{"compound": "Sn2O3 (ditin trioxide)", "space_group": "C2/m, monoclinic", "system": "freestanding sheet, 2-layer stack", "method": "r2SCAN+D3(BJ)", "me* [m0]": 0.50}
{"compound": "TeSe2", "space_group": "C2/m", "system": "sheet, 2 layers", "method": "LDA", "me* [m0]": 0.23}
{"compound": "MgTl2SiTe4", "space_group": "I-42m, tetragonal", "method": "LDA", "remark": "doubtful: the gap is so narrow that the bands may be inverted", "me* [m0]": 0.27}
{"compound": "Sn2ZnO3", "space_group": "Pmn2_1, orthorhombic", "method": "HLE16", "me* [m0]": 0.65}
{"compound": "InGaSe3", "space_group": "Cmc21", "method": "HSEsol", "me* [m0]": 0.14}
{"compound": "InAlTeS2", "space_group": "Cm", "method": "r2SCAN+D3(BJ)", "me* [m0]": 0.27}
{"compound": "Sn2NiF6", "space_group": "P-3, trigonal", "method": "LDA+U", "me* [m0]": 1.65}
{"compound": "SnGe3S4Se4", "space_group": "P222, orthorhombic", "method": "MN15-L", "me* [m0]": 0.53}
{"compound": "NaAlSn2O6", "space_group": "R3, rhombohedral", "method": "LDA", "me* [m0]": 0.29}
{"compound": "NaCdAs", "space_group": "F-43m, cubic", "method": "HSE06", "remark": "doubtful: the gap is so narrow that the bands may be inverted", "me* [m0]": 0.02}
{"compound": "Al3GaO4", "space_group": "C2, monoclinic", "method": "AK13", "remark": "doubtful", "me* [m0]": 0.87}
{"compound": "RbTlIn2I2Cl2", "space_group": "P2/m", "method": "LDA", "remark": "doubtful", "me* [m0]": 0.42}
{"compound": "Cs6AgAu3I2", "space_group": "C2", "method": "r2SCAN", "remark": "doubtful", "me* [m0]": 0.82}
{"compound": "Cu4CoSnSiS7", "space_group": "P1, triclinic", "method": "HSE06", "remark": "not the ground state", "me* [m0]": 0.39}
{"compound": "ScCuSnS3", "space_group": "Cmc2_1, orthorhombic", "method": "r2SCAN", "me* [m0]": 0.75}
{"compound": "K2PdS2", "space_group": "Pbam, orthorhombic", "method": "r2SCAN", "me* [m0]": 0.82}